Computed values

With r2SCAN with HSE06 band edges, we obtain for a substitutional lithium impurity at the zinc site (Li_Zn) in Zn5TeSe4 in I-4m2 (site 4e at 0 0 0.4, in the growth that favours it most) a formation energy in the 0 charge state with the Fermi level at the valence band maximum of 0.98 eV and a formation energy in the -1 charge state with the Fermi level at the valence band maximum of 1.07 eV.